Simulation summary

With r2SCAN+rVV10, we obtain for Pm-3m HoTl(111) on P212121 Ag2GeO3(010) a shortest distance across of 2.05 Å and an interface dipole of -1.82 eV. Calculations on crystalline Y/amorphous Al2O3, with 2 O/nm² at the interface with r2SCAN meta-GGA (remark: a learned potential made the glass; this method failed its lab check) yield an effective work function of 3.262 eV. Calculations on crystalline Nb3Sc/amorphous Al2O3, with 4.5 O/nm² at the interface with r2SCAN with HSE06 band edges (remark: a learned potential made the glass; doubtful) yield a hole barrier of 4.974 eV. Calculations on Al on CdSe(0001) with r2SCAN meta-GGA yield an interface energy of 0.31 J/m². Calculations on a vertical WSTe/GaSe heterostructure of monolayers with r2SCAN+rVV10 with HSE06 band edges yield an electron barrier from the lower sheet into the upper of 0.334 eV. Calculations on Ni3Mg/amorphous ZrO2 with r2SCAN with HSE06 band edges (remark: a learned potential made the glass; doubtful) yield a hole barrier of 4.139 eV. With r2SCAN+rVV10, we obtain for P42/mnm MgF2(101) on Pmc21 AlInN2(110) [wurtzite (10-10)] a work of separation of 1.11 J/m², a shortest distance across of 1.78 Å and an interface dipole of 0.13 eV. Calculations on R32 Ni3S2(10-11) on Fm-3m PaN(100) with r2SCAN+rVV10 yield a work of separation of 2.62 J/m², a shortest distance across of 1.99 Å and a contact potential of 2.05 eV. With HSE06+SOC, we obtain for the Zn0.4375Hg0.5625Se/Zn0.5625Hg0.4375Se heterojunction, pseudomorphic on InP(001) an electron barrier from the first layer into the second of 0.209 eV, a hole barrier from the first layer into the second of 0.087 eV, a calculated first layer's gap of 0.690 eV and a calculated second layer's gap of 0.986 eV. Calculations on crystalline Pd/amorphous HfO2 with r2SCAN meta-GGA (remark: a learned potential made the glass) yield a work function of the parted electrode of 5.147 eV and a unrelaxed work of separation of 1.076 J/m². With r2SCAN+rVV10 with HSE06 band edges, we obtain for CuAu(101) in contact with anatase-structured TiO2(001) an electron barrier of 0.26 eV. With r2SCAN+rVV10, we obtain for Pnma FeB(110) on Fdd2 Sr3As4(110) a shortest distance across of 2.05 Å and an interface dipole of 2.54 eV. With r2SCAN with HSE06 band edges, we obtain for a Ti3Rh5/6H-SiC(0001) stack (remark: this method failed its lab check) an electron barrier of 1.06 eV and a hole barrier of 1.85 eV. Calculations on PdBi2 on SiGe(110) with r2SCAN with HSE06 band edges (remark: this method failed its lab check) yield an electron barrier of 0.76 eV and a hole barrier of 0.28 eV. Calculations on Ag3In on Ge(110) with r2SCAN meta-GGA yield an interface energy of 0.69 J/m². Calculations on the cubic CdS(110)/cubic CdSe(110) heterojunction with r2SCAN+rVV10 with HSE06 band edges (remark: this method missed its lab check) yield a conduction offset (film less substrate) of 0.13 eV.